Nb₆Si₅ (C2/c, no. 15), Ta atom occupying a Nb lattice site (8-fold site), 1 out of 24
functional: r²SCAN+SOC
density of states N(E) averaged over approximately E_F ± 0.4 eV: 0.492 states/eV per atom

ZrRh₆Ge₄ (P-6m2, no. 187), Sn atom occupying a Ge lattice site (6-fold site), Sn doping level: 12.5%
functional: r2SCAN
density of states N(E) averaged over approximately E_F ± 0.4 eV: 0.447 states/eV per atom

Sc₅AsSe₄ (Immm, no. 71), neutral Se vacancy (site 1 of 2), cell size N_atoms = 30
functional: BEEF-vdW
density of states N(E) averaged over approximately E_F ± 0.4 eV: 0.608 states/eV per atom

Ca2GdO3 (C2/m), Lu substituting for Gd, 1 in 4
functional: r2SCAN
density of states N(E) averaged over approximately E_F ± 0.4 eV: 0.182 states/eV per atom
DOS spin polarization near E_F: -4.18 %
M_tot per cell: 7.259 μB
largest local magnetic moment (spin contribution): 7.048 μB

HfZrCS (P6₃mc, no. 186), Cl atom occupying a S lattice site, 1 out of 8
functional: BEEF-vdW
density of states N(E) averaged over approximately E_F ± 0.4 eV: 0.264 states/eV per atom

TaFeAs (Pnma)
functional: HSE06
density of states N(E) averaged over approximately E_F ± 0.4 eV: 0.247 states/eV per atom

ZnPt₂₀Ag₁₅ (Cm, no. 8)
functional: r2SCAN
density of states N(E) averaged over approximately E_F ± 0.4 eV: 0.740 states/eV per atom

Ni₆Zn₂N (P4/mmm, no. 123)
functional: r²SCAN+SOC
density of states N(E) averaged over approximately E_F ± 0.4 eV: 0.719 states/eV per atom

Fe₁₃Co₂Pt (P4/mmm, no. 123)
functional: LDA
density of states N(E) averaged over approximately E_F ± 0.4 eV: 0.925 states/eV per atom
DOS spin polarization near E_F: -4.86 %
largest local magnetic moment (spin contribution): 2.539 μB

Mg15Si (P-6m2)
functional: LDA
density of states N(E) averaged over approximately E_F ± 0.4 eV: 0.402 states/eV per atom

Au5Ag2Cu (C2/m), neutral Au vacancy (next to 8 Au and 4 Cu), 32-atom cell
functional: r2SCAN
density of states N(E) averaged over approximately E_F ± 0.4 eV: 0.268 states/eV per atom

Hf4CuP (P4/mcc), Pd substituting for Cu, 1 in 4
functional: HSE12s
density of states N(E) averaged over approximately E_F ± 0.4 eV: 0.654 states/eV per atom

SrAg₆Sn₂ (P4/mmm, no. 123), Cu atom occupying an Ag lattice site (14-fold site), 1 out of 24
functional: HSE06
density of states N(E) averaged over approximately E_F ± 0.4 eV: 0.250 states/eV per atom

IrPt₅Pd₄Si₅ (C2, no. 5), closely spaced impurity pair
functional: PBEsol
density of states N(E) averaged over approximately E_F ± 0.4 eV: 0.326 states/eV per atom

Ru₁₀CuRh₅Pt₄ (P3m1, no. 156), large pair separation
functional: SG4
density of states N(E) averaged over approximately E_F ± 0.4 eV: 1.141 states/eV per atom

HfTa5C6 (P-3m1), Zr substituting for Hf, 1 in 4
functional: HSE12s
density of states N(E) averaged over approximately E_F ± 0.4 eV: 0.251 states/eV per atom

MnPt₈ (I4/mmm, no. 139)
functional: BEEF-vdW
density of states N(E) averaged over approximately E_F ± 0.4 eV: 1.120 states/eV per atom
DOS spin polarization near E_F: 21.32 %
largest local magnetic moment (spin contribution): 3.699 μB

TaNiSi (Pnma, no. 62)
functional: LDA
density of states N(E) averaged over approximately E_F ± 0.4 eV: 0.569 states/eV per atom

Y₂TiPd₉ (P4/mmm, no. 123)
functional: PBEsol
density of states N(E) averaged over approximately E_F ± 0.4 eV: 0.526 states/eV per atom

La₃Pd₂Si₂N₃ (I4/mmm, no. 139)
functional: r2SCAN
density of states N(E) averaged over approximately E_F ± 0.4 eV: 0.326 states/eV per atom

infinite-layer CaCuO₂
functional: PBEsol
density of states N(E) averaged over approximately E_F ± 0.4 eV: 0.185 states/eV per atom

Ti2NbSi2 (P4/mbm)
functional: revTPSS
density of states N(E) averaged over approximately E_F ± 0.4 eV: 0.506 states/eV per atom

Zr₅BN₄ (I4/m, no. 87), neutral Zr vacancy (next to 1 B and 5 N), cell size N_atoms = 30
functional: r2SCAN
density of states N(E) averaged over approximately E_F ± 0.4 eV: 0.215 states/eV per atom

MgSc₄C₂S (P-6m2, no. 187)
functional: PBEsol
density of states N(E) averaged over approximately E_F ± 0.4 eV: 0.508 states/eV per atom

δ1-MoN, Br atom occupying a N lattice site, Br doping level: 5.56%
functional: HSE06
density of states N(E) averaged over approximately E_F ± 0.4 eV: 0.394 states/eV per atom

Cu3AsS4 (P-43m), F substituting for S, 1 in 16
functional: PBEsol
remark: doubtful: the average over energy may be far from the value at the Fermi level itself, and can even change the other way
density of states N(E) averaged over approximately E_F ± 0.4 eV: 0.375 states/eV per atom

Mg₃In (P6₃/mmc, no. 194)
functional: HSE06
density of states N(E) averaged over approximately E_F ± 0.4 eV: 0.379 states/eV per atom

Sb₄AsTe₇ (P-3m1, no. 164), Cl atom occupying a Te lattice site (site 4 of 4), Cl doping level: 3.57%
functional: rVV10
density of states N(E) averaged over approximately E_F ± 0.4 eV: 0.409 states/eV per atom

Sc₄PdCu₂Ga (R-3m, no. 166), neutral Cu vacancy, cell size N_atoms = 32
functional: HSE06
density of states N(E) averaged over approximately E_F ± 0.4 eV: 0.540 states/eV per atom

Ta3W2 (I4/mmm), neutral H interstitial, 25-atom cell
functional: OFR2
density of states N(E) averaged over approximately E_F ± 0.4 eV: 0.840 states/eV per atom

IrCo2Al3 (P4/mmm)
functional: HSE06
density of states N(E) averaged over approximately E_F ± 0.4 eV: 0.227 states/eV per atom
DOS spin polarization near E_F: 17.32 %
largest local magnetic moment (spin contribution): 0.832 μB

CrPd₁₂Bi₃ (P4/mmm, no. 123), neutral Pd vacancy (site 1 of 5), cell size N_atoms = 32
functional: r²SCAN+rVV10
density of states N(E) averaged over approximately E_F ± 0.4 eV: 0.575 states/eV per atom
DOS spin polarization near E_F: 28.83 %
M_tot per cell: 8.245 μB
largest local magnetic moment (spin contribution): 3.589 μB